{"compound": "Cu2Zn3", "space_group": "Fdd2", "experimental value": "Cu2Zn3 (phase not stated): formation enthalpy = -16 kcal/mol (298 K)", "method": "PET-OMAD-S (machine-learned potential)", "heat of formation [eV/atom]": -0.08}
{"compound": "NbW3Co4Ge4", "space_group": "Pm", "method": "PBEsol", "heat of formation [eV/atom]": -0.20}
{"compound": "Ir2Co5", "space_group": "C2/m", "method": "MACE-MPA-0 (machine-learned potential)", "heat of formation [eV/atom]": 0.04}
{"compound": "TaAlN2", "space_group": "P3m1", "method": "AM05", "remark": "doubtful: it includes the strain energy of another functional's geometry", "heat of formation [eV/atom]": -1.03}
{"compound": "Li2Al2SeTe3", "space_group": "C2", "method": "MACE-MPA-0+D3(BJ) (machine-learned potential)", "heat of formation [eV/atom]": -0.77}
{"compound": "SnVPtS6", "space_group": "Cm", "method": "r2SCAN+rVV10", "remark": "doubtful: it includes the strain energy of another functional's geometry", "heat of formation [eV/atom]": -0.68}
{"compound": "Ag2AuGaF6", "space_group": "C2/m", "method": "HSE06", "heat of formation [eV/atom]": -1.69}
{"compound": "Ru3Ir", "space_group": "Pmmn", "method": "PBEsol", "heat of formation [eV/atom]": -0.05}
{"compound": "Sr3Ca2Al5Sn", "space_group": "P-6m2", "method": "AM05", "remark": "doubtful: it includes the strain energy of another functional's geometry", "heat of formation [eV/atom]": -0.36}
{"compound": "FeNi2O4", "space_group": "Fd-3m", "method": "LDA", "remark": "doubtful: it includes the strain energy of another functional's geometry", "heat of formation [eV/atom]": -1.25}
{"compound": "Sr3Hg2SnGe", "space_group": "C2/c", "method": "r²SCAN", "remark": "doubtful: it includes the strain energy of another functional's geometry", "heat of formation [eV/atom]": -0.59}
{"compound": "Sr3ZnTa2O9 (strontium zinc tantalate)", "space_group": "P-3m1", "method": "LDA", "remark": "doubtful: it includes the strain energy of another functional's geometry", "heat of formation [eV/atom]": -3.17}
{"compound": "Co4Pt3Ni", "space_group": "Immm", "method": "HSE06", "remark": "doubtful: it includes the strain energy of another functional's geometry", "heat of formation [eV/atom]": -0.28}
{"compound": "Ca6ZnAl", "space_group": "I4/mmm", "method": "PBEsol", "heat of formation [eV/atom]": -0.11}
{"compound": "Ag2Al2STe3", "space_group": "C2", "method": "r²SCAN", "heat of formation [eV/atom]": -0.54}
{"compound": "CuCdGaS3", "space_group": "Cm", "method": "OFR2", "remark": "doubtful: it includes the strain energy of another functional's geometry", "heat of formation [eV/atom]": -0.66}